DFT results

CHGNet 0.3.0 (machine-learned potential) gives LaTaN$_2$F$_2$ [Cmc2$_1$] a volume of 15.2 Å³/atom.
SevenNet-l3i5 (machine-learned potential) gives Pb2ZrSnO6 [Pmm2] a lowest optical phonon at the zone centre (negative if imaginary) of -60.70 cm⁻¹.